Calculated properties

According to BEEF-vdW, a film with its surfaces parallel to the (010) planes of CoFeSi (thickness of about 7 Å, with substitution of the outermost Co by Hf) has a density of states within about 0.2 eV of the Fermi energy of 0.815 states/eV per atom, a spin polarization P close to the Fermi level of -28.65 % and a largest atomic spin magnetic moment of 1.960 μ_B.
At the PBEsol level, RuZr5 [C2/m, no. 12] shows a lowest Γ-point phonon frequency excluding acoustic modes (imaginary reported as negative) of 86.61 cm⁻¹.
According to PBEsol, the (010) face of Cu2RbFrTe2 [Cm, no. 8] (6.5 Å slab) has a conduction band minimum below the vacuum level of 2.35 eV.
At the r2SCAN level, BiPb2Br [R-3m, no. 166] shows a calculated band-gap energy of 0.00 eV.
According to MACE-MPA-0 (machine-learned potential), neutral oxygen at an interstitial site (O(i)) in SnAg7Au3 [P3m1, no. 156] (33-atom cell, μ_i = μ_i(pure element)) has a defect formation energy of -0.65 eV.
At the r2SCAN level, the (101) face of Al2Ru [I4/mmm, no. 139] (11.7 Å slab) shows a surface energy per unit area of 2.48 J/m2.
According to LDA, the (11-20) surface of InAl4AsSb4 [R3m] (6.5 Å film) has a conduction band minimum below the vacuum level of 4.91 eV.
At the r2SCAN50 level, substitutional gallium on the germanium site (Ga(Ge)) in K3GeSe3 [C2/m, no. 12] (1 out of 4) (remark: doubtful) shows a calculated largest energy gap near the Fermi level of 2.954 eV, a calculated HOMO-LUMO gap of 2.954 eV and a total spin moment per cell of 1 μ_B.
According to LDA, a film with its surfaces parallel to the (0001) planes of RhIr2Mg6 (≈8-Å-thick layer, indices in the ordered crystal's lattice basis) has a density of states within about 0.2 eV of the Fermi energy of 0.417 states/eV per atom.
At the MVS level, a neutral Nb-on-V antisite (site 1 of 4) in ZrNb3V8 [P3m1] (36-atom cell) shows a density of states within about 0.4 eV of the Fermi energy of 1.175 states/eV per atom.
At the vdW-DF-C09 level, Al2PdMn [P4/mmm, no. 123] shows a density of states within about 0.2 eV of the Fermi energy of 0.447 states/eV per atom, a mean carrier speed at the Fermi energy of 4.370 10⁵ m/s, a spin polarization P close to the Fermi level of -44.64 % and a largest atomic spin magnetic moment of 2.097 μ_B.
At the TASK level, hexagonal YH3O3 shows a calculated smallest direct gap of 6.201 eV.
According to PBEsol, the neutral fluorine vacancy (V(F)) (2-fold site) in FeRb2F5 [P4/mmm, no. 123] (32-atom cell, μ_i = μ_i(pure element)) (remark: not the ground state) has a defect formation energy of 3.79 eV.
According to HSEsol, the (100) face of CaSbO4 [P-1, no. 2] (15.4 Å slab) has a conduction band minimum below the vacuum level of 3.84 eV.
According to r2SCAN, neutral aluminum at an interstitial site (Al(i)) in TaP (tantalum phosphide) [I4_1md, no. 109] (phosphorus-rich, 36 atoms/cell) (remark: doubtful) has a defect formation energy of 3.62 eV.
At the r2SCAN+D3(BJ) level, Mo3TaSe4S2Te2 [Cm, no. 8] shows a crystal density of 7.108 g cm⁻³, a mean NN distance of 2.506 angstrom, a unit cell dimension a of 26.96 angstrom, a unit-cell edge length b of 3.363 angstrom, a unit-cell edge length c of 5.820 angstrom and a conventional-cell β of 102.2 deg.
At the HSE06 level, a neutral magnesium-on-zinc antisite defect (Mg(Zn)) (next to 2 Se and 2 Te) in Zn3MgSe3Te [Amm2, no. 38] (32-atom cell, μ_i = μ_i(pure element)) (remark: doubtful: it includes the strain energy of another functional's geometry) shows a defect formation energy of -0.78 eV.
At the PBEsol level, a neutral native indium interstitial (In(i)) in SnIn2ZnO6 [R3, no. 146] (40-atom cell, μ_i = μ_i(pure element)) shows a defect formation energy of 4.26 eV.
At the r2SCAN+rVV10 level, substitutional phosphorus on the tellurium site (P(Te)) (7-fold site) in Sc7Si2Te2 [Imm2, no. 44] (1 out of 6) shows a substitution energy E_sub of -0.34 eV.
At the LDA level, a neutral yttrium-on-indium antisite defect (Y(In)) in InY3N2 [P6_3/mmc, no. 194] (36-atom host supercell) shows a density of states within about 0.4 eV of the Fermi energy of 0.504 states/eV per atom.
At the r2SCAN level, substitutional iron on the platinum site (Fe(Pt)) in Ga2PdPtLa [Cmme, no. 67] (1 out of 6) shows a unit cell dimension a of 6.066 angstrom, a unit-cell edge length b of 6.492 angstrom, a unit-cell edge length c of 9.905 angstrom, a mean dopant–neighbour distance over the 5 closest atoms of 2.492 angstrom and a relative variation of the volume per atom of -0.376 %.
According to HSEsol+SOC, a free-standing 2D crystal of ZrHf2S3Se3 [P31m, no. 157] (N = 2 layers) has a calculated band-gap energy of 1.21 eV.
At the HISS level, the (110) face of Mo8Ta [I4/mmm, no. 139] (20.0 Å slab) shows a density of states within about 0.2 eV of the Fermi energy of 0.483 states/eV per atom.
At the PBEsol level, ordered W0.6Mo0.4 [R-3m, no. 166] shows an atomic volume of 15.5 Å^3/atom.
According to MACE-MPA-0 (machine-learned potential), Ca3S5O [Imm2, no. 44] has an incompressibility of 43 GPa.
According to MACE-MPA-0 (machine-learned potential), the (001) surface of TiTaO4 [P2/c] (10.0 Å film) has a surface energy per unit area of 0.75 J/m2.
At the LDA level, a neutral titanium-on-arsenic antisite defect (Ti(As)) in Ti4As3 [I-43d, no. 220] (28-atom host supercell) shows a density of states within about 0.4 eV of the Fermi energy of 0.843 states/eV per atom.
At the HSE06 level, the (100) face of Al2PdFe2B2 [Cmmm, no. 65] (5.8 Å slab) (remark: doubtful) shows an E_vac − E_F of 4.27 eV.
At the PBEsol level, the (100) face of K2NiF4-type distrontium ruthenate (5.7 Å slab) shows a density of states within about 0.2 eV of the Fermi energy of 0.982 states/eV per atom.
At the r2SCAN level, the (010) face of double perovskite NiMnIn2O6 (10.6 Å slab) shows a surface energy per unit area of 1.52 J/m2.
According to PBEsol, SnGa2MgAs4 [I-42m, no. 121] has an atomic volume of 25.2 Å^3/atom.
At the WC level, HfBiCuS4 [Imma, no. 74] shows a calculated largest energy gap near the Fermi level of 0.357 eV and a calculated HOMO-LUMO gap of 0.357 eV.